Computed values

At the r²SCAN level, tetragonal SnSrBa (P4/nmm) shows a calculated smallest direct gap of 0.298 eV. According to HSE12s, zinc-blende BeTe (under biaxial strain of +1.2% in the (110) plane) has a calculated smallest direct gap of 4.316 eV. As measured, unstrained BeTe (F-43m) has a smallest direct gap of 4.1 eV (298 K). At the HSE level, cubic IrRbCs2O6 (Fm-3m) shows a calculated smallest direct gap of 1.530 eV. According to LDA, rhombohedral SnSb2S2Te2 (R3m) (uniaxially strained by +0.8% along [1-100]) (remark: doubtful: the gap is so narrow that the bands may be crossed or inverted) has a calculated smallest direct gap of 0.041 eV. According to optB88-vdW, monoclinic HfMg2O4 (C2/m) has a calculated smallest direct gap of 3.961 eV. According to HSE, Mg2ZnO3 (Cc) (+1.2% biaxial strain in the (001) plane) has a calculated smallest direct gap of 4.025 eV. According to mBJ, trigonal AlGa2PAs2 (P3m1) has a calculated smallest direct gap of 2.009 eV. According to GGA-PBEsol, orthorhombic ZrHfO4 (Cmmm) ((100) biaxial strain, ε∥ = +1.5%, ε⊥ = 0) has a calculated smallest direct gap of 3.592 eV.